{"formula": "AuLaBa2", "sg": "P4mm", "case": "(110) surface, 13.8 Å thick film", "xc": "PBEsol", "computed E_gap [eV]": 0.00}